First-principles data

With PET-OMat-S (machine-learned potential), we obtain for TiMoN (space group Imma) an arithmetic mean of the Voigt and Reuss shear moduli of 90.86 GPa and a Young's modulus (Voigt–Reuss–Hill average) of 241.7 GPa.

With Stillinger-Weber (force field), we obtain for Cd5S2Se2Te (space group I-4m2) an arithmetic mean of the Voigt and Reuss shear moduli of 30.67 GPa, a Young's modulus (Voigt–Reuss–Hill average) of 77.17 GPa, a C11 of 92.90 GPa, a C12 of 27.31 GPa, a C13 of 37.45 GPa and a C33 of 88.36 GPa.

With SevenNet-l3i5 (machine-learned potential), we obtain for TaSiC2 (space group P63mc) an arithmetic mean of the Voigt and Reuss shear moduli of 67.02 GPa, a Young's modulus (Voigt–Reuss–Hill average) of 179.2 GPa, a C11 of 305.2 GPa, a C12 of 123.9 GPa, a C13 of 123.6 GPa and a C33 of 294.4 GPa.

Calculations on CuGaSSe (space group Cc) with PET-OMAD-S (machine-learned potential) yield an arithmetic mean of the Voigt and Reuss shear moduli of 30.12 GPa, a Young's modulus (Voigt–Reuss–Hill average) of 79.62 GPa, a Poisson's ratio from the Hill-averaged bulk and shear moduli of 0.322, a polycrystalline longitudinal elastic wave velocity v_l of 4.730 km s⁻¹, a polycrystalline shear wave velocity of 2.425 km s⁻¹ and a Debye temperature from elastic constants of 298.9 K.